Computed values

Q: What does r2SCAN+rVV10 give for BaI<sub>4</sub> (Cmcm)?
A: The formation energy from the elements is -1.23 eV/atom.

Task: estimate the r2SCAN meta-GGA result for Ge(TeO<sub>3</sub>)<sub>2</sub> (P2<sub>1</sub>).
Answer: calculated VBM–CBM gap 3.64 eV

Q: What does PBEsol with the coupling to phonons give for TiPt<sub>8</sub> (I4/mmm)?
A: The Sommerfeld coefficient is 27.28 mJ/(mol K²).

Task: estimate the r2SCAN meta-GGA result for CaLuO(BO<sub>3</sub>) (P2<sub>1</sub>/m).
Answer: static dielectric constant 14.1

Task: estimate the GGA-PBEsol result for Pd2AgAu (I4/mmm).
Answer: logarithmic average phonon frequency ω<sub>log</sub> 12.1 meV and twice the first moment of the Eliashberg function α²F(ω) 26 meV²

Task: estimate the r2SCAN meta-GGA result for CsHTe·H2O (P1).
Answer: electronic part of the relative permittivity at the r²SCAN level 2.87

Task: estimate the r2SCAN meta-GGA result for Cu<sub>2</sub>SiTe<sub>3</sub> (Cc).
Answer: formation energy from the elements -0.11 eV/atom

Q: What does r2SCAN+rVV10 give for ReAlSi (C2)?
A: The ρ<sub>calc</sub> is 9.98 g/cm³, the ΔE vs. competing phases is 39 meV atom⁻¹ and the cohesive energy (E<sub>coh</sub>) is 6.00 eV/atom.